LDA gives Ag4SbAs3Se4 in Pm, No. 6 a D(E) averaged from about 0.4 eV below to about 0.4 eV above E_F of 0.131 states/eV per atom.